According to r2SCAN, heavily scandium-doped AlN (P63mc, 2.78% of the aluminum replaced, 1.3×10²¹ dopant atoms/cm³) (periodic neutral impurities, r2SCAN lattice of the undoped host) (remark: not checked against measurements) has a mean stress-free linear lattice strain of 0.330 %, a Δc/c upon cell relaxation of 0.185 %, a relative change in lattice parameter perpendicular to c at zero stress of 0.403 %, a dopant lattice expansion coefficient β = (Δa/a)/N of 2.47 Å³ and a calculated strain-induced band-gap shift (dopant lattice strain only) of -0.102 eV.
According to HISS, Li on Zn's site next to N on O's site in InGaZnO4 (space group P2/m) (with its cations ordered, on the O site with 2 Ga + 2 Zn neighbours at a mean 2.03 Å, net spin 0 μB at charge 0 and 1 μB at charge -1, in a metastable form at charge 0) (remark: one charge is never the lowest (negative U); a lower electronic state was found; such values missed their lab check) has an emission bandwidth at 0 K for electron capture by a center of charge 0 of 0.51 eV.
According to rev-vdW-DF2, an ordered monolayer of the carboxylic acid C13H10O2 (R-COOH → RCOO* + H*, R = biphenyl-4-yl, H* on a surface anion) on bare GaN(10-10) (4.06 molecules per nm², 2 per cell) (remark: this kind of calculation missed its lab check; such tilts were far too large) has an avg. tail tilt vs. surface normal of 30.5 deg.
According to rev-vdW-DF2, the reaction SiH3CH3* → CH3* + SiH3* on Ni/Si-terminated NiSi(111) precovered with 1.9 (EtCp) per nm² (1.54 nm² cell) (remark: not checked against measurements) has a reaction energy for separately adsorbed reactants and products of -1.17 eV.